Computed values

Compound, Case, Theory, Result
transition state of the gas-phase silylation Ni(CH2CHCH2)Cp + Si2H6 → Ni(SiH3)Cp + SiH3CH2CHCH2, triplet channel, ωB97X-D3(BJ), breaking nickel–carbon bond distance 2.11 Å; Mayer bond order of the breaking Ni–C bond 1.25; length of the breaking Si–Si bond 2.85 Å; Mayer bond order of the scissile Si–Si bond 0.29; Ni···Si separation in the nascent bond 2.36 Å; Mayer's bond order for the nascent nickel-silicon bond 0.65
product complex of the gas-phase ligand exchange Ni(CH2CHCH2)Cp + SiH2Cl2 → NiCpCl + SiH2ClCH2CHCH2, spin multiplicity 1, ωB97X-D3(BJ), r_Ni–C (bond cleaved in the reaction) 2.03 Å; Mayer bond order of the reaction's scissile Ni–C bond 1.18; r_Si–Cl (bond cleaved in the reaction) 3.66 Å; Mayer bond order of the reaction's scissile Si–Cl bond 0.00; r_Ni–Cl (bond formed during the reaction) 2.18 Å; Mayer bond order for the nickel–chlorine bond established in the course of the reaction 0.85
gaseous NiCp(NO), -, PBE0-D3(BJ), bond length between the central Ni atom and the ligand C atom 2.112 Å; bond length between the central Ni atom and the ligand N atom 1.628 Å; IAO charge on the central Ni 0.88 e; central-atom Ni net charge from Bader charge analysis 0.72 e
gaseous Ni(CNMe), name: (methyl isocyanide)nickel, ωB97X-D3(BJ), Ni–C distance (center to ligand) 1.712 Å
gaseous Ni(CO)⁺, "doublet, cation of: carbonylnickel", ωB97X-D3(BJ), internuclear separation R(Ni–C) 1.920 Å
gas-phase ligand exchange Ni(CH2CHCH2)Cp + Al(CH3)3 → Ni(CH2CHCH2)(CH3) + Al(CH3)2Cp, -, ωB97X-D3(BJ), length of the reacting Ni–C bond in the first reactant 2.08 Å; Mayer bond order of the reacting Ni-C bond in the first reactant 1.74; q_Hirshfeld(Ni) in the first reactant 0.10 e; length of the reacting Al–C bond in the second reactant 1.96 Å; Mayer bond order (MBO) of the reactive Al–C bond in the second reactant 1.05; q_Hirshfeld(Al) in reactant 2 0.59 e
gas-phase formation of Ni(CH2CHCH2)(CH3) and Al(CH2CHCH2)(CH3)2 from Ni(CH2CHCH2)2 and Al(CH3)3 via ligand exchange, -, ωB97X-D3(BJ), length of the reacting Ni–C bond in the first reactant 1.97 Å; Mayer bond order of the reacting Ni-C bond in the first reactant 1.75; q_Hirshfeld(Ni) in the first reactant 0.10 e; length of the reacting Al–C bond in the second reactant 1.96 Å; Mayer bond order (MBO) of the reactive Al–C bond in the second reactant 1.05; q_Hirshfeld(Al) in reactant 2 0.59 e
gas-phase formation of Ni(CH2CHCH2)Cl and SiH2ClCH2CHCH2 from Ni(CH2CHCH2)2 and SiH2Cl2 via ligand exchange, -, ωB97X-D3(BJ), length of the reacting Ni–C bond in the first reactant 1.97 Å; Mayer bond order of the reacting Ni-C bond in the first reactant 1.75; q_Hirshfeld(Ni) in the first reactant 0.10 e; length of the reacting Si–Cl bond in the second reactant 2.04 Å; Mayer bond order (MBO) of the reactive Si–Cl bond in the second reactant 1.18; q_Hirshfeld(Si) in reactant 2 0.35 e